With transition-state theory on rev-vdW-DF2//r²SCAN+rVV10 (no better than guessing on published processes), we obtain for the initial uptake of Si2Cl6 after the inhibitor aniline (100 Pa; a full layer wherever it stays) on bare W(110) against amorphous Si₃N₄ having 4.3 NH₂ and 4.3 NH sites per nm² (precursor partial pressure 10 Pa) (remark: this method missed its lab check on sticking probabilities; first steps on ideal surfaces, not a film's selectivity; one patch of a glass that a learned potential made; the slab has a lower form; this approach missed its lab check on selectivity; uptake on W(110) is rough) a log10 of the uptake rate on W(110) over that on Si3N4 (250 °C) of 2.5.